First-principles data

| compound | space group | system | theory | result |
|---|---|---|---|---|
| AlN | P63mc | recoiling N atom, wurtzite structure, bonded to 4 Al, 192-atom cell at 0 K, kicked along [-0.37 1 -0.63 0.32], 20° from pointing at a bonded neighbour, on a line that passes 0.7 Å from the Al atom 1.8 Å ahead, one trajectory after a recoil of 39.1 eV | r2SCAN molecular dynamics | time of the highest potential energy 51.6 fs; distance of the struck atom from its site (at the highest potential energy) 2.50 Å; closest Al-Al approach in the cell 1.96 Å; closest Al-N approach in the cell 1.14 Å; closest N-N approach in the cell 1.15 Å |
| Si | Fd-3m, No. 227 | Si recoil, bonded to 4 Si, 144-atom cell at 0 K, kicked along [0.77 -1 0.16], 43° from pointing at a bonded neighbour, on a line that passes 0.7 Å from the Si atom 3.8 Å ahead, one trajectory after a recoil of 14.3 eV | r2SCAN molecular dynamics | time of the highest potential energy 89.3 fs; distance of the struck atom from its site (at the highest potential energy) 3.90 Å; closest Si-Si approach in the cell 1.87 Å |
| Ge | Fd-3m, No. 227 | Ge recoil, bonded to 4 Ge, 144-atom cell at 0 K, kicked along [-1 0.19 0], 47° from pointing at a bonded neighbour, on a line that passes 1.5 Å from the Ge atom 4.5 Å ahead, one trajectory after a recoil of 20.6 eV | r2SCAN molecular dynamics | time of the highest potential energy 177.8 fs; distance of the struck atom from its site (at the highest potential energy) 4.18 Å; closest Ge-Ge approach in the cell 1.91 Å |